DFT results

Crystal & Space group & Functional & Remark & Result \\
\hline
tetragonal MgAuAg & I4mm, tetragonal & MACE-MPA-0 (machine-learned potential) & - & isotropic shear modulus μ (Hill approximation) 21.38 GPa; VRH Young's modulus 58.77 GPa; elastic stiffness c11 80.48 GPa; elastic stiffness c12 75.26 GPa; elastic stiffness c13 69.13 GPa; elastic stiffness c33 126.0 GPa \\
cubic TiTaRe$_{4}$ & F-43m, cubic & SevenNet-0 (machine-learned potential) & - & isotropic shear modulus μ (Hill approximation) 44.44 GPa; VRH Young's modulus 127.0 GPa; elastic stiffness c11 346.4 GPa; elastic stiffness c12 272.8 GPa; elastic stiffness c44 50.41 GPa; Poisson's ratio (Hill) 0.429 \\
LiSc4Ir2 & R-3m & PET-OMat-S (machine-learned potential) & - & isotropic shear modulus μ (Hill approximation) 23.47 GPa; VRH Young's modulus 65.04 GPa; elastic stiffness c11 123.5 GPa; elastic stiffness c12 75.85 GPa; elastic stiffness c13 84.12 GPa; elastic stiffness c33 118.4 GPa \\
orthorhombic Fr$_{3}$RbCu$_{4}$ & Pmmm, orthorhombic & PET-MAD-S 1.6 (machine-learned potential) & - & isotropic shear modulus μ (Hill approximation) 5.29 GPa; VRH Young's modulus 13.91 GPa; Poisson's ratio (Hill) 0.314; longitudinal acoustic velocity (polycrystalline average) 1.934 km s⁻¹; S-wave velocity of the polycrystalline material 1.008 km s⁻¹; Debye temperature from elastic wave velocities 98.03 K \\
triclinic C$_{6}$Cl$_{8}$O$_{4}$ & P-1, triclinic & SevenNet-0+D3(BJ) (machine-learned potential) & doubtful: it relaxed to a cell whose proportions differ from the given one's by over 8% & isotropic shear modulus μ (Hill approximation) 2.64 GPa; VRH Young's modulus 6.80 GPa; Poisson's ratio (Hill) 0.289 \\
rhombohedral LuSc$_{3}$Ru$_{6}$Ni$_{2}$ & R3m, rhombohedral & PET-OMat-S (machine-learned potential) & - & isotropic shear modulus μ (Hill approximation) 53.30 GPa; VRH Young's modulus 145.1 GPa; elastic stiffness c11 256.5 GPa; elastic stiffness c12 179.9 GPa; elastic stiffness c13 108.3 GPa; elastic stiffness c33 269.7 GPa \\
Cs2Rh2NiS4 & Cm & PET-OMat-S (machine-learned potential) & - & isotropic shear modulus μ (Hill approximation) 5.73 GPa; VRH Young's modulus 15.85 GPa; highest zone-center phonon frequency of the computed cell 376.8 cm^-1; total-energy difference E − E(ordered Fmmm) 1.412 meV per atom; Poisson's ratio (Hill) 0.383; longitudinal acoustic velocity (polycrystalline average) 2.552 km s⁻¹ \\
tetragonal NdScAs & I4/mmm, tetragonal & SevenNet-l3i5 (machine-learned potential) & - & isotropic shear modulus μ (Hill approximation) 32.66 GPa; VRH Young's modulus 84.67 GPa; elastic stiffness c11 93.01 GPa; elastic stiffness c12 59.75 GPa; elastic stiffness c13 45.62 GPa; elastic stiffness c33 139.5 GPa \\